DFT results

Mn diffusion along the fcc-Cu (001) Σ5 twist grain boundary
functional: RPBE
remark: the same calculation in r2SCAN missed its lab check
energy barrier for migration along [310] of the pair formed by Mn on a Cu site and a Cu vacancy: 0.31 eV

Mn diffusion along the coincidence interface of Cu(111) with Al-terminated wurtzite AlN(0001), coincidence-site match of 13:9 surface cells, θ = 13.9°, AlN strain -2.2%, -2.2%
functional: PBEsol
remark: the same calculation in r2SCAN missed its lab check; an idealized interface
energy barrier for migration along [$\bar{1}$01] of the pair formed by Mn on a Cu site and a Cu vacancy: 0.85 eV
energy barrier for migration along [1$\bar{2}$1] of the pair formed by Mn on a Cu site and a Cu vacancy: 0.85 eV